crystal & symmetry & theory & cell volume per atom [Å³ per atom] \\
\hline
HfZr$_{2}$AlN & #63 & r2SCAN+D3(BJ)-ATM & 17.1 \\